Computed values

amorphous 76ZnO–19.8HfO2–4.2In2O3 (mol%) | r2SCAN+rVV10 (remark: a learned potential made the glass) | density: 6.608 g/cm³ | Young's modulus: 92.3 GPa | mean coordination of the cations: 4.60 | mean bond length: 2.026 Å | formation energy: -2.08 eV/atom